DFT results

Task: estimate the PET-OMAD-S (machine-learned potential) result for K2AlInSb2 (Cm) (1 + 1 superlattice).
Answer: Debye temperature from elastic constants 153.3 K

Task: estimate the hybrid DFT (HSE06) result for Al<sub>2</sub>NbVO<sub>8</sub> (F-43m) ((1,1) superlattice).
Answer: formation energy -2.67 eV atom⁻¹